Computed values

- wurtzite gallium(III) nitride [P6₃mc], Be–F defect pair (Be_Ga–Fᵢ), q = -1, point group Cs: HSE06 at r2SCAN's lattice length of the defect's Be-F bond 1.537 Å